r2SCAN meta-GGA predicts that neutral interstitial titanium in As3Ga3Ti10 (space group P-62m) (48-atom supercell) has a maximum displacement of a host atom from its unrelaxed position of 0.274 angstrom.

DFT (PBEsol) predicts that platinum-site gold in skutterudite Ge12Pt4Th (1 out of 8) has a ΔE_sub of 1.0 eV.

HSE06 hybrid DFT predicts that the (100) surface of AuCu2NiSn2 (space group C2/m) (19.5 Å film) has a calculated band gap of 0.0 eV.

SevenNet-0+D3(BJ) (machine-learned potential) gives AuGaSe2 (space group Pna2_1) a frequency of the lowest Γ-point optical mode (negative values denote imaginary frequencies) of -25.67 1/cm.

WC gives the (101) surface of FeRh2Al3 (space group P4/mmm) (8.3 Å film) a DOS near E_F (about ±0.2 eV) of 0.555 states/eV per atom, a spin polarization near the Fermi level of -46.94 % and a largest atomic spin magnetic moment of 1.744 Bohr magnetons.

r2SCAN meta-GGA gives a neutral As-on-Ga antisite (site 3 of 4) in In2Ga4PAs5 (space group P3m1) (36-atom cell, from the pure elements) an E_form of 2.2 eV.

DFT (PBEsol) predicts that a neutral Ni vacancy in Fe5Co2Ni (space group I4/mmm) (32-atom cell) has a DOS near E_F (about ±0.4 eV) of 0.812 states/eV per atom, a spin polarization near the Fermi level of -45.88 %, a net spin magnetic moment per cell of 68.45 Bohr magnetons and a largest atomic spin magnetic moment of 2.759 Bohr magnetons.

PET-OMat-S (machine-learned potential) predicts that a neutral chromium vacancy in CrGa4 (space group Im-3m) (Ga-rich limit, 25-atom supercell) has an E_form of 2.1 eV.

MACE-MPA-0+D3(BJ) (machine-learned potential) predicts that a neutral As vacancy (site 2 of 2) in Ga4As3Sb (space group Pmm2) (32-atom cell, from the pure elements) has an E_form of 2.3 eV.

r2SCAN meta-GGA predicts that tin-site indium in Cd3MgO8Sn2 (space group Imm2) (1 out of 4) has a largest atomic spin magnetic moment of 0.178 Bohr magnetons.

r2SCAN meta-GGA predicts that CoNiCu3 (space group I4mm) has a magnetization M of 0.5 μB/atom.

HSEsol gives tantalum-site palladium in θ-NTa (12.5% Pd doping) a DOS near E_F (about ±0.4 eV) of 0.215 states/eV per atom.